DFT results

Within DFT (r2SCAN), the Ba-Ir-Ni compound BaIr2Ni (space group R3m) is found to have a minimum optical phonon frequency ω_min at the Γ point (imaginary modes negative) of 45.22 1/cm.
Within r2SCAN-L, the Pt-Ag-Sn compound Pt2AgSn (space group Fm-3m) is found to have a N(E) within ~0.2 eV of EF of 0.407 states/eV per atom and a mean magnitude of the group velocity on the Fermi surface of 9.191 10⁵ m/s.
Within hybrid DFT (HSE06), CdPb4S3Se2 (space group I4mm) (+0.75% biaxial strain in the (110) plane) is found to have a calculated direct band gap of 1.131 eV, a strain energy of 0.996 meV atom⁻¹ and a direction-averaged in-plane stress σip (positive for tension) of 0.794 GPa.
the beryllium zinc sulfide BeZn3S4 (space group R3m) (+1.6% uniaxial strain along [1-100]) was studied in PET-OMat-S (machine-learned potential), where its average volume per atom equals 19 Å3/atom.
Within hybrid DFT (HSE06), Sn4CGe3 (space group P-4m2) (remark: doubtful: it includes the strain energy of another functional's geometry) is found to have an E_f of 0.4 eV per atom.
Within DFT (r2SCAN), the magnesium vanadium oxide Mg3VO4 (space group P2/c) is found to have an average volume per atom of 9 Å3/atom.
Within MS-B86bl, the calcium osmium arsenide CaOs2As2 (space group I4/mmm) (remark: doubtful: it includes the strain energy of another functional's geometry) is found to have an E_f of -0.3 eV per atom.
the silver oxide Ag2O3 (space group Fdd2) (-1% biaxial strain in the (100) plane) was studied in r2SCAN0, where its calculated direct band gap equals 3.125 eV, its strain energy equals 1.634 meV atom⁻¹ and its direction-averaged in-plane stress σip (positive for tension) equals -2.131 GPa.
Within DFT (PBEsol), the lithium tantalum oxide Li7TaO6 (space group R3) (-2.25% biaxial strain in the (11-20) plane) is found to have an average volume per atom of 9 Å3/atom.
the La-Rh-Ni compound LaRhNi (space group Imma) was studied in DFT (PBEsol), where its incompressibility equals 137 GPa.
Within DFT (LDA), Ti2CSi (space group P63/mmc) (+1% biaxial strain in the (0001) plane) is found to have a N(E) within ~0.2 eV of EF of 0.395 states/eV per atom.
the gold boride AuB (space group I4/mmm) was studied in DFT (PBEsol), where its average volume per atom equals 14 Å3/atom.